Calculated properties

According to transition-state theory on PBEsol with r2SCAN+rVV10's prefactor, an isolated Au adatom at a close-packed step edge of Ag(100) (remark: the same calculation in r2SCAN+rVV10 missed its lab check on barriers) has a rate constant k(25 °C) per path for terrace hops of 15 s⁻¹, a rate constant k(100 °C) per path for terrace hops of 2600 s⁻¹, a rate constant k(250 °C) per path for terrace hops of 910000 s⁻¹ and a rate constant k(400 °C) per path for terrace hops of 2.4e+07 s⁻¹.
According to transition-state theory on RPBE with r2SCAN+rVV10's prefactor, an isolated Ag adatom at a close-packed step edge of Au(100) (remark: the same calculation in r2SCAN+rVV10 missed its lab check on barriers) has a rate constant k(25 °C) per path for terrace hops of 240000 s⁻¹, a rate constant k(100 °C) per path for terrace hops of 6.2e+06 s⁻¹, a rate constant k(250 °C) per path for terrace hops of 2.6e+08 s⁻¹ and a rate constant k(400 °C) per path for terrace hops of 2e+09 s⁻¹.
At the transition-state theory on r2SCAN+rVV10 level, an adsorbed Ag monomer at a type-B step (triangular microfacet) on Mg(0001) (remark: this method missed its lab check on barriers; the adatom is metastable, as it's lower once it enters or rearranges the surface; only a scale, as the barrier is under 3 kT) shows a rate constant k(25 °C) per path for terrace hops of 3.5e+11 s⁻¹, a rate constant k(100 °C) per path for terrace hops of 4.6e+11 s⁻¹, a rate constant k(250 °C) per path for terrace hops of 6.2e+11 s⁻¹ and a rate constant k(400 °C) per path for terrace hops of 7.3e+11 s⁻¹.
According to transition-state theory on r2SCAN+rVV10 with PBEsol's prefactor, an adsorbed Fe monomer at a type-B step (triangular microfacet) on Hf(0001) (remark: this method missed its lab check on barriers; the adatom is metastable, as it's lower once it enters or rearranges the surface; functionals disagree on its spin; the slab's magnetism may be an artefact) has a rate constant k(25 °C) per path for terrace hops of 3.5e+11 s⁻¹.
According to transition-state theory on RPBE with PBEsol's prefactor, a single Hf adatom at a B step (with a triangular microfacet) of Ru(0001) (remark: the same calculation in r2SCAN+rVV10 missed its lab check on barriers) has a rate constant k(25 °C) per path for terrace hops of 2e+06 s⁻¹, a rate constant k(100 °C) per path for terrace hops of 3.2e+07 s⁻¹, a rate constant k(250 °C) per path for terrace hops of 7.3e+08 s⁻¹ and a rate constant k(400 °C) per path for terrace hops of 4.2e+09 s⁻¹.
At the transition-state theory on RPBE with r2SCAN+rVV10's prefactor level, one Nb adatom at the A step of Ir(111), the step with a square microfacet (remark: the same calculation in r2SCAN+rVV10 missed its lab check on barriers) shows a rate constant k(25 °C) per path for terrace hops of 18000 s⁻¹, a rate constant k(100 °C) per path for terrace hops of 810000 s⁻¹, a rate constant k(250 °C) per path for terrace hops of 6.3e+07 s⁻¹ and a rate constant k(400 °C) per path for terrace hops of 7e+08 s⁻¹.